Simulation summary

TiVI₆ (space group No. 162), uniaxial [0001] strain of +1% by PBE+D3(BJ) => atomic volume 34.2 Å^3/atom